Computed values

platinum (Fm-3m), Zr solute atom at an Pt lattice site, coherent TB on (111), / DFT (r2SCAN) / Bader charge of Zr at the site nearest the fault plane 1.94 e / nearest-neighbor distance of Zr on the site nearest the fault plane 2.789 Å / Bader charge of Zr far from the fault 1.94 e / nearest-neighbor distance of Zr far from the fault 2.781 Å / defect relaxation volume away from the fault, in the bulk-like region 4.2 Å3
6-layer stack of H-MoTe2 in AbA BcB CaC AbA BcB CaC stacking, stacking written from the bottom layer up, anion sites capitalized / HSE06 on r2SCAN+rVV10 geometries (remark: not checked against measurements) / computed VBM–CBM gap 1.23 eV
amorphous SiO2 film surface with an areal OH density of 4.1/nm², reaction [C2H3O2]* + Ru(C6H6)(chd) → [C2H3O2]Ru(C6H6)* + chd (Ru(C6H6)(chd) = (benzene)(1,3-cyclohexadiene)ruthenium) at a full inhibitor layer of acetic acid (bound by AcOH + OH* → C2H3O2* + H2O; 3.4 per nm²), supercell area 1.45 nm², p_gas = 10 Pa / transition-state theory on r2SCAN+rVV10 (remark: not checked against measurements; from a constrained structure, not a true saddle; one patch of a glass that a learned potential made; the products lie above the transition state; the slab has a lower form; with estimated vibrations) / common logarithm of the net per-site reaction rate in s⁻¹ at 150 °C, competition from other reactions ignored -29.8 / common logarithm of the net per-site reaction rate in s⁻¹ at 250 °C, competition from other reactions ignored -24.4 / common logarithm of the net per-site reaction rate in s⁻¹ at 350 °C, competition from other reactions ignored -20.7
EtCOOH adsorbed on β-Si3N4(0001) with 6.0 NH2 and 6.0 NH per nm², adsorbed as the whole molecule, 0.67 per square nanometre / RPBE-D3//r2SCAN+rVV10 (remark: not checked against measurements) / energy of adsorption, negative when adsorption is favorable -0.75 eV
isolated neutral V–Se atom pair, lowest-lying state found, central collision (b = 0), energy in the centre-of-mass frame / scalar-relativistic Hartree-Fock (remark: not checked against measurements) / distance of closest approach at 1 eV 1.870 Å / distance of closest approach at 3 eV 1.775 Å / distance of closest approach at 10 eV 1.571 Å / distance of closest approach at 30 eV 1.320 Å / distance of closest approach at 100 eV 1.034 Å / distance of closest approach at 300 eV 0.789 Å
gas-phase electron-impact dissociative ionization ZrF2(OH) + e⁻ → F⁺ + ZrF(OH) + 2e⁻ / r2SCAN-D4//ωB97X-D3(BJ) (remark: not checked against measurements; a ground state's spin is unsure) / thermochemical threshold at 0 K 24.45 eV
gaseous TaCl4(OH), name: tetrachloro(hydroxo)tantalum / ωB97M-V//ωB97X-D3(BJ) / Ta-centred 5d character of the orbital holding the additional electron in the structurally relaxed anion 68 % / Cl-centred 3p character of the orbital holding the additional electron in the structurally relaxed anion 24 % / proportion of the added electron's orbital lying outside the occupied shells of the free atoms at the optimized anion geometry 8 % / root-mean-square (RMS) radius of the orbital occupied by the extra electron in the geometry-optimized anion 1.7 Å
β-carborundum, Cl at the C position (Cl_{C}), 3C polytype, charge +2, spin 1/2, about Td symmetry, nucleus: Si with 3 C at 1.82 Å and 1 Cl at 2.31 Å, with the most spin, mean of 4 alike / r2SCAN on HSE06 geometries (remark: the cell is far too small for this state) / atomic spin population (Voronoi partitioning) 0.054 electrons
aluminium nitride (P6_3mc), intrinsic I_2 fault on the (0001) plane, 2% biaxial compressive strain in the plane, periodic repeat of 50 Å / HSE06 on r2SCAN geometries (remark: not checked against measurements) / computed band-gap shrinkage 0.844 eV / valence band maximum relative to that of the perfect crystal 0.137 eV / conduction-band-edge shift with respect to the defect-free crystal, ΔE_CBM -0.707 eV / computed band gap of the perfect crystal 5.986 eV
N2O adsorbed on clean cubic TaN(100) (distorted), adsorbed as the whole molecule, 0.65 per square nanometre / r2SCAN+rVV10 (remark: this method missed its lab check; the thin slab distorts; the surface is metastable, as it has a lower form; at best metastable, as a reacted form is lower in r2SCAN+rVV10) / energy of adsorption, negative when adsorption is favorable -1.99 eV
Ta in place of one Ru atom 4.2 Å below the Ru/Si-terminated CsCl-type RuSi(110) surface / r2SCAN+rVV10 on rescaled rev-vdW-DF2 geometries (remark: the same calculation in rev-vdW-DF2 missed its lab check on pure metals) / Ta_Ru defect formation energy with chemical potentials from solid Ta and solid Ru 2.31 eV
α-Al2O3 (R-3c), Si on Al's site next to a vacancy of Al, charge 0, spin 1, about C1 symmetry, nucleus: O with 3 Al at 1.77 to 1.85 Å, 3.11 Å from the atom with the most spin / DD-PBE0 on HSE06 geometries (remark: the sign means little, as η is near 1) / ¹⁷O quadrupole coupling constant -1.98 MHz
amorphous InGaZnO4 with a low mass density of 5.53 g cm⁻³, In atom (bonded to 5 O; 3.85 Å from the defect) at an O vacancy holding one H (charge +1; as H on metal; the missing O was bonded to 1 In and 2 Zn; nearest metals Zn at 1.5 Å, Zn at 1.6 Å, In at 2.5 Å, Ga at 2.9 Å and Zn at 3.4 Å) / DFT (r2SCAN) (remark: not checked against measurements; a learned potential made the glass; without the cell's charged background, about 0.2 eV higher per unit of positive charge; with the core hole its sign may differ) / initial-state indium 1s core-electron binding energy minus its mean value in the film without defects -0.19 eV / initial-state In 1s core-level binding energy shift relative to the same atom in the defect-free structure 0.07 eV
breaking of the Si–H bond in Si(OH)3-H by aqueous HF2⁻, 3 extra explicit H2O, [etchant] = 1 M, associative pathway / PBE0-D3(BJ)/SMD//B3LYP-D4 (remark: this method missed its lab check) / Gibbs free energy of the reactant complex relative to the separated reactants at 25 °C 1.4 kJ/mol / Gibbs free energy of the first transition state (Si-F bond formation and H transfer) relative to the separated reactants at 25 °C 45.1 kJ/mol / free energy of the adduct intermediate relative to the isolated reactants at 25 °C 25.7 kJ/mol / G_rel of the second TS (Si–H bond rupture with H transfer, 25 °C, zero at the isolated reactants) 54.3 kJ/mol / product-complex free energy at 25 °C, referenced to the free reactants -83.4 kJ/mol
third intermediate in the aqueous cleavage of the Si-C bond of Si(OH)F2-CH2SiH3 (a cluster model of SiC or SiCO) by HF2⁻, 3 further explicit waters, etchant at 1 mol/L, associative path; at this point: adduct / ωB97M-V/SMD//B3LYP-D4 / WBI(Si–C_leaving) 0.70 / q_IAO(central Si) 1.89 e / IAO-derived partial atomic charge on the C being displaced -1.11 e
homogeneous gas reaction of MoOCl4 with CO yielding MoCl4 and CO2 by transfer of an oxygen atom / ωB97X-D3(BJ) / length of the reacting Mo–O bond in the first reactant 1.63 Å / Mayer bond index for the Mo-O bond that reacts in the first reactant 2.14 / Hirshfeld partial charge on the Mo atom of the first reactant 0.82 e
the gas-phase ligand exchange AlH(CH3)2 + AlH3 → AlH2(CH3) + AlH2(CH3) / CCSD(T)//ωB97X-D3(BJ) (remark: not checked against measurements) / ΔH_rxn at 298 K 0.3 kJ/mol
CaHfO3 perovskite, (001) film, +3% epitaxial strain, P21/m structure / DFT-LDA (remark: not checked against measurements) / strain energy E_strain relative to the zero-stress cell 122.5 meV per formula unit / average in-plane normal stress (positive in tension) 10.2 GPa
the gas-phase dissociative ionization e⁻ + PbCl2 → PbCl⁺ + Cl + 2 e⁻ / r2SCAN-D4//ωB97X-D3(BJ) (remark: not checked against measurements) / thermochemical threshold at 0 K 10.93 eV
aqueous half-reaction [Ni(OH)3(H2O)3] + e⁻ ⇌ [Ni(OH)3(H2O)3]⁻ / PBE0-D3(BJ)/SMD//B3LYP-D4 with no outer waters and a literature proton hydration energy (remark: the same calculation in ωB97M-V/SMD missed its lab check; the method's mean absolute error on like measurements is 0.38 V) / standard reduction potential on the SHE scale 0.72 V
reaction of NH3 with Si(OSiH3)2(OH)–OSiH3 (model compound for SiO2) that cleaves the Si–O linkage in aqueous solution, 3 extra explicit H2O, [etchant] = 1 M, associative pathway / PBE0-D3(BJ)/SMD//B3LYP-D4 (remark: this method missed its lab check) / overall free-energy barrier ΔG‡ (25 °C, largest climb from the reactants or any earlier minimum) 112.4 kJ/mol / log10 of the pseudo-first-order Eyring rate constant per bond in s⁻¹ at 25 °C and 1 mol/L etchant -6.9
NiAl (Pm-3m), Ir on Al's site / DFT (r2SCAN) (remark: not checked against measurements) / E_f − E_f,min for Ir sites, Ni-rich limit bounded by zero native defect formation energy 0.66 eV / E_f − E_f,min for Ir sites, Al-rich limit bounded by zero native defect formation energy 2.71 eV / relative formation energy of Ir (most stable site = 0) at chemical potentials midway between the two limits 1.68 eV
amorphous HfO2 film surface with an areal OH density of 6.7/nm², reaction [C2H3O2]* + Hf(OtBu)4 → OtBu* + [C2H3O2]Hf(OtBu)3* (Hf(OtBu)4 = tetrakis(tert-butoxo)hafnium) at a full inhibitor layer of acetic acid (bound by AcOH + OH* → C2H3O2* + H2O; 6.7 per nm²), less one molecule per cell,, supercell area 1.19 nm², p_gas = 10 Pa / transition-state theory on ωB97M-V//r2SCAN+rVV10 (remark: not checked against measurements; crowded by its periodic images; from a constrained structure, not a true saddle; one patch of a glass that a learned potential made; other bonds change too; the product can fall back, so it assumes a further step that takes 1 s; with estimated vibrations) / common logarithm of the net per-site reaction rate in s⁻¹ at 150 °C, competition from other reactions ignored -9.5 / common logarithm of the net per-site reaction rate in s⁻¹ at 250 °C, competition from other reactions ignored -9.2 / common logarithm of the net per-site reaction rate in s⁻¹ at 350 °C, competition from other reactions ignored -10.5
an isolated pair of neutral Be and C atoms, lowest electronic state found, spin-unrestricted / scalar-relativistic MP2 (remark: unlike r2SCAN's) / N_α − N_β at R = 1.2 Å 4